{"formula": "MgSc2SnO6", "sg": "R3", "case": "at 300 K", "xc": "r2SCAN", "cubic-to-harmonic force ratio in percent at classical thermal displacements": 15, "four-phonon percentage of the total scattering rate of heat-carrying phonons": 3, "percentage of lattice thermal conductivity from wave-like tunnelling": 3}
{"formula": "AlGaSr2Se5", "sg": "Cmc2_1, no. 36", "case": "temperature: 300 K", "xc": "r2SCAN+rVV10", "cubic-to-harmonic force ratio in percent at classical thermal displacements": 19, "four-phonon percentage of the total scattering rate of heat-carrying phonons": 11, "percentage of lattice thermal conductivity from wave-like tunnelling": 19}
{"formula": "ZrAlCuS4", "sg": "Imma, no. 74", "case": "temperature: 300 K", "xc": "r2SCAN", "cubic-to-harmonic force ratio in percent at classical thermal displacements": 19, "four-phonon percentage of the total scattering rate of heat-carrying phonons": 11, "percentage of lattice thermal conductivity from wave-like tunnelling": 10}
{"formula": "NiBa2N2", "sg": "I4/mmm, no. 139", "case": "temperature: 300 K", "xc": "r2SCAN", "cubic-to-harmonic force ratio in percent at classical thermal displacements": 21, "four-phonon percentage of the total scattering rate of heat-carrying phonons": 9, "percentage of lattice thermal conductivity from wave-like tunnelling": 3}